First-principles data

Y₄Ru₂Zn₂BC (Pmma), m/n superlattice, m = 2, n = 2 by HISS → density of states N(E) averaged over approximately EF ± 0.4 eV 0.350 states/eV per atom